1. Nb2O13Se4 (No. 7): DD-r2SCANH with spin-orbit coupling calculated E_gap 4.50 eV
2. PbSnO4 (I-4): DD-r2SCANH with spin-orbit coupling calculated E_gap 3.83 eV
3. black phosphorus (P) (Cmce): DFT-HSE06 calculated E_gap 0.67 eV; vs expt.: band gap 0.34 eV (black, 298 K, thermal gap)
4. orthorhombic perovskite GaHoO3: DFT-HSE06 (remark: 4f levels left out) calculated E_gap 5.92 eV
5. YAgCs2Br6 (No. 87): DFT-HSE06 calculated E_gap 4.56 eV
6. AlGa2Te3 (No. 12): DFT-HSE06 calculated E_gap 1.94 eV
7. Sr2CuO2Br (R-3m): DFT-HSE06 calculated E_gap 4.10 eV
8. HgTlO (No. 12): DFT-HSE06 calculated E_gap 1.57 eV